First-principles data

According to r2SCAN, Ba<sub>4</sub>Pt<sub>2</sub>Sn (space group I-42d) has a mass per unit volume of 6.91 g/cm3, a decomposition energy ΔE<sub>d</sub> (compound minus competing phases) of 95 meV/atom and an energy of cohesion of 4.00 eV/atom.